DFT results

| formula | space group | theory | remark | bulk modulus [GPa] |
|---|---|---|---|---|
| MoSiTi | Ima2 | PET-MAD-S 1.6 (machine-learned potential) | - | 168 |
| GaSiZr₄ | I422 | DFT-PBEsol | - | 124 |
| Br₄CaK₂ | C2/m | SevenNet-l3i5+D3(BJ) (machine-learned potential) | - | 19 |
| CaCu₂Ga₃ | P6/mmm | DFT-PBEsol | - | 86 |
| Ag₂Hg₂P₂SSe₇ | P1 | PET-OMAD-S+D3(BJ) (machine-learned potential) | - | 46 |
| Hf2Cr3Mn | R-3m | DFT-HSE06 | - | 219 |
| Ge₂Nb₂Y | I4/mmm | DFT-HSE06 | - | 132 |
| Ni₂YZr₂ | I4/mmm | DFT-HSE06 | - | 103 |
| CuSr₂ | I4/mcm | DFT-PBEsol | - | 23 |
| Ge₂In₂STe₄ | P-3m1 | DFT (LDA) | doubtful: the cell is unstable against strain in DFT | 38 |
| CdPb3Se3Te | R3m | PET-MAD-S 1.6 (machine-learned potential) | - | 23 |
| AsBr₂ClZn₃ | Pm | PET-OMAD-S (machine-learned potential) | - | 22 |
| S₃SeZr₂ | C2/m | PET-MAD-S 1.6+D3(BJ) (machine-learned potential) | - | 35 |
| AsBr₂ClSr₃ | P4/mmm | DFT (LDA) | - | 38 |
| Al4PAs2Sb | I-42m | GFN1-xTB (tight binding) | - | 70 |
| Ga4AlAs5 | R3m | DFT-PBEsol | - | 70 |